Computed values

With transition-state theory on r²SCAN+rVV10, we obtain for the reaction Hf(MeCp)2Me2 → C14H19Hf* + H* (by C-H scission; Hf(MeCp)2Me2 = dimethylbis(methylcyclopentadienyl)hafnium) at a full inhibitor layer of aniline (bound by aniline → C6H6N* + ½ H2; 2.0 per nm²) on clean (110) surface of tungsten (1.48 nm² cell, gas at 10 Pa) (remark: not checked against measurements; an unconfirmed saddle; assumes that the H is carried off; with estimated vibrations) a common logarithm of the net per-site reaction rate in s⁻¹ at 150 °C, competition from other reactions ignored of 3.0, a common logarithm of the net per-site reaction rate in s⁻¹ at 250 °C, competition from other reactions ignored of 1.8 and a common logarithm of the net per-site reaction rate in s⁻¹ at 350 °C, competition from other reactions ignored of 1.0. Calculations on gaseous RuH(PF3)⁺ (triplet, cation of: hydrido(trifluorophosphine)ruthenium) with ωB97X-D3(BJ) yield a zero-point energy EZP of 0.483 eV, a lowest normal-mode frequency (harmonic) of 106 1/cm and a largest harmonic wavenumber of 2183 1/cm.